Calculated properties

[r²SCAN] RhIrSi (space group F-43m, No. 216): shear modulus G = 59.2 GPa, Young modulus = 165 GPa, lateral contraction ratio ν = 0.39, density = 12.3 g/cm3, bulk modulus of elasticity = 250 GPa, universal elastic anisotropy index = 4.3
[r2SCAN+rVV10] Cs2LiInSb2 (space group Ibam, No. 72): principal EFG component V_zz at the Sb site = -21.4 ×10²¹ V/m², Sb quadrupolar asymmetry parameter η_Q = 0.05, unsigned quadrupole coupling constant (QCC) of Sb = 281 MHz, max. NQR freq. (Sb) = 84.2 MHz
[r²SCAN] MoFeNi6 (space group P4/mmm): mean ε2 over 800–2500 nm (interband only, no Drude term) = 57
[HSE] MgCr6P4 (space group P-6m2, No. 187): calculated band gap = 0.00 eV
[r²SCAN] Sc3Al2 (space group P42/mnm): total magnetic moment per atom = 0.00 Bohr magnetons per atom
[r²SCAN] BaAg2MgF6 (space group P2_1/c, No. 14): effective mass of holes in the b direction = 5.5 m_0, hole effective mass at 10° from the a axis = 7.9 m_0, hole effective mass m_h* at 10° from the (001) normal = 47 m_0
[r²SCAN] Li6NBr3 (space group P2_1/c, No. 14): first-order pressure coefficient of the electronic gap = 101 meV/GPa, calculated dE_g/d ln V = -2.52 eV, calculated rate of change of the minimum vertical gap with the natural logarithm of volume = -2.52 eV, bulk modulus of elasticity = 25.1 GPa
[r²SCAN] Mg5AgAu2 (space group Pbam, No. 55): calculated band gap = 0.00 eV